Simulation summary

When a cubic NdSe (100)/cubic GaSb (110) junction is calculated with r2SCAN+rVV10, the smallest cross-interface atomic separation is 3.15 Å and the interfacial dipole shift is -2.15 eV.